Computed values

- zircon-type ZrSiO4, complex formed by lanthanum replacing zirconium and lanthanum replacing zirconium, charge +2, spin 2, about C2 symmetry, nucleus: O with 1 Si at 1.66 Å, 1 Zr at 2.15 Å and 1 La at 2.73 Å, 5.14 Å from the atom with the most spin, mean of 2 alike: r2SCAN on HSE06 geometries (remark: the defect's images may have set the spin's place) ¹⁷O quadrupole coupling constant -6.66 MHz, ∫(ρ↑ − ρ↓) dV over the atom's Voronoi cell 0.436 electrons
- monoclinic ZrO2, complex formed by tantalum replacing zirconium and nitrogen replacing oxygen, charge -1, spin 1/2, on the O site with 4 Zr at a mean 2.21 Å, about C1 symmetry, nucleus: O with 3 Zr at 2.15 to 2.28 Å and 1 Ta at 2.26 Å, 2.26 Å from the atom with the most spin: r2SCAN on HSE06 geometries ¹⁷O quadrupole coupling constant 0.76 MHz, ∫(ρ↑ − ρ↓) dV over the atom's Voronoi cell 0.029 electrons
- A-type La2O3, complex formed by silicon replacing lanthanum and fluorine replacing oxygen, charge +1, spin 1/2, on the O site with 6 La at a mean 2.73 Å, about C1 symmetry, nucleus: O with 4 La at 2.32 to 2.43 Å, 4.57 Å from the atom with the most spin: r2SCAN on HSE06 geometries (remark: this charge is never the stable one; the cell is far too small for this state) ¹⁷O quadrupole coupling constant 0.91 MHz, ∫(ρ↑ − ρ↓) dV over the atom's Voronoi cell 0.075 electrons
- monoclinic HfO2 [P21/c, No. 14], complex formed by tantalum replacing hafnium and indium replacing hafnium, charge -1, spin 1/2, about C1 symmetry, nucleus: O with 1 Hf at 2.01 Å, 1 Ta at 2.01 Å and 1 In at 2.24 Å, 2.01 Å from the atom with the most spin: r2SCAN on HSE06 geometries (remark: the sign means little, as η is near 1) ¹⁷O quadrupole coupling constant 1.24 MHz
- cubic In2O3, complex formed by tin replacing indium and nitrogen replacing oxygen, charge +1, spin 1/2, on the In site with 6 O at a mean 2.18 Å, about C1 symmetry, nucleus: O with 4 In at 2.10 to 2.24 Å, 2.92 Å from the atom with the most spin: r2SCAN on HSE06 geometries ¹⁷O quadrupole coupling constant -2.24 MHz, ∫(ρ↑ − ρ↓) dV over the atom's Voronoi cell 0.037 electrons
- rutile GeO2 [P42/mnm, No. 136], iron replacing germanium, charge 0, spin 1, about D2h symmetry, nucleus: O with 1 Fe at 1.88 Å and 2 Ge at 1.89 Å, 1.88 Å from the atom with the most spin, mean of 2 alike: r2SCAN on HSE06 geometries ¹⁷O quadrupole coupling constant 8.01 MHz, ∫(ρ↑ − ρ↓) dV over the atom's Voronoi cell 0.038 electrons
- zinc-blende GaAs [F-43m], O on As's site next to Si on Ga's site, charge -1, spin 1/2, about Cs symmetry, nucleus: O with 1 Si at 1.60 Å and 1 Ga at 1.95 Å, part of the defect, 2.95 Å from the atom with the most spin: DD-PBE0 on HSE06 geometries (remark: this charge is never the stable one) ¹⁷O quadrupole coupling constant -6.07 MHz, ∫(ρ↑ − ρ↓) dV over the atom's Voronoi cell 0.026 electrons
- rutile TiO2 [P42/mnm, No. 136], vanadium replacing titanium, charge 0, spin 1/2, about C2v symmetry, nucleus: O with 3 Ti at 1.93 to 2.00 Å, 5.45 Å from the atom with the most spin, mean of 4 alike: DFT-HSE06 (remark: its structure isn't quite that of the measured centre; the sign means little, as η is near 1) ¹⁷O quadrupole coupling constant 1.65 MHz, quadrupole asymmetry parameter 0.91
- quartz (SiO2) [P3221, No. 154], complex formed by the lithium interstitial and nitrogen replacing oxygen, charge -1, spin 1/2, about C1 symmetry, nucleus: O with 2 Si at 1.60 to 1.66 Å, 1.66 Å from the atom with the most spin: r2SCAN on HSE06 geometries (remark: this charge is never the stable one) ¹⁷O quadrupole coupling constant -5.62 MHz, ∫(ρ↑ − ρ↓) dV over the atom's Voronoi cell 0.034 electrons
- ZnO, complex formed by a zinc-site vacancy and silver replacing zinc, charge +1, spin 1, about C1 symmetry, nucleus: O with 3 Zn at 1.92 to 1.93 Å, 3.45 Å from the atom with the most spin: r2SCAN on HSE06 geometries (remark: the ground state is unsure) ¹⁷O quadrupole coupling constant 1.39 MHz, ∫(ρ↑ − ρ↓) dV over the atom's Voronoi cell 0.113 electrons
- MgO [Fm-3m], B on Mg's site next to N on O's site, charge +1, spin 1/2, about Cs symmetry, nucleus: O with 5 Mg at 1.99 to 2.06 Å, 2.9 Å from the atom with the most spin, mean of 2 alike: r2SCAN on HSE06 geometries (remark: this charge is never the stable one) ¹⁷O quadrupole coupling constant 0.81 MHz, ∫(ρ↑ − ρ↓) dV over the atom's Voronoi cell 0.032 electrons
- InGaZnO4 [P2/m, No. 10], osmium replacing gallium, Ga and Zn ordered in rows, charge 0, spin 3/2, about Cs symmetry, nucleus: O with 2 Zn at 1.96 Å, 1 Ga at 2.00 Å and 1 Os at 2.22 Å, 2.22 Å from the atom with the most spin: r2SCAN on HSE06 geometries ¹⁷O quadrupole coupling constant -1.24 MHz, ∫(ρ↑ − ρ↓) dV over the atom's Voronoi cell 0.175 electrons